DFT results

NiAs-type SnCu [P63/mmc] | DFT-r2SCAN | density of states within about 0.4 eV of the Fermi level: 0.308 states/eV per atom
Pd2AgZn [P4/mmm] | DFT-r2SCAN | density of states within about 0.4 eV of the Fermi level: 0.232 states/eV per atom
TaZrInGa [P4mm, No. 99] | DFT-HSE06 | density of states within about 0.4 eV of the Fermi level: 0.367 states/eV per atom | shear modulus (Hill average): 57.94 GPa | Young's modulus (Hill average): 151.2 GPa | elastic constant C11: 247.5 GPa | elastic constant C12: 59.54 GPa | elastic constant C13: 85.21 GPa
NiPdSi [P4/nmm, No. 129] | DFT-r2SCAN | density of states within about 0.4 eV of the Fermi level: 0.167 states/eV per atom
NiZn3 [I4/mmm] | SCAN | density of states within about 0.4 eV of the Fermi level: 0.285 states/eV per atom
LaWN$_2$ [P4/mmm, No. 123] | HISS | density of states within about 0.4 eV of the Fermi level: 0.252 states/eV per atom
Cu$_2$TlInSe$_4$ [I$\bar{4}$, No. 82], SL with (m, n) = (1, 1) | DFT (LDA) | density of states within about 0.4 eV of the Fermi level: 0.171 states/eV per atom
CuNi [P$\bar{3}$m1, No. 164], SL with (m, n) = (2, 2) | DFT-PBEsol | density of states within about 0.4 eV of the Fermi level: 1.136 states/eV per atom | spin polarisation near the Fermi level: -35.80 % | largest spin moment on one atom: 0.382 μB